Computed values

Formula & Space group & System & Theory & Density of states within about 0.4 eV of the Fermi energy [states/eV per atom] \\
\hline
Ti2Rh6B & Fm-3m & Nb substituting for Ti, 1 in 8 & r2SCAN & 0.521 \\
BaPt$_{2}$Sb$_{2}$ & C2/m & neutral Va$_{\mathrm{Ba}}$, 40-atom cell & HSE06 & 0.422 \\